## a Ge dangling bond (backed by two Ge and one Si) near the interface of SiO2 on relaxed Si0.25Ge0.75(001), 0.5 Å into the Si0.25Ge0.75 from interface 2, total charge 0, reaction: Ge• + HCl → Ge-Cl + H
RPBE results
remark: one path at one site in one model; a route with other bond changes is lower; not checked against measurements
forward barrier height: 1.39 eV
reverse energy barrier: 0.00 eV

## •Si≡Si3 defect near the HfSiO4/Si(001) interface, 0.6 Å into the Si from interface 1, the upper (001) face of Si against HfSiO4, total charge -1, reaction: Si-H + H in a bond of the channel → bare Si + H2
HISS results
remark: one path at one site in one model; the bonds that change differ from those named; an end point may not be fully relaxed; the same calculation in HSE06 missed its lab check
forward barrier height: 1.13 eV
reverse energy barrier: 1.06 eV
total-energy change from initial to final state: 0.08 eV